Simulation summary

Be2B6O11 (P1, No. 1) was studied in DFT (r2SCAN), where its incompressibility equals 261 GPa.

Within DFT (r2SCAN), TaPt (Pmma, No. 51) is found to have an incompressibility of 263 GPa.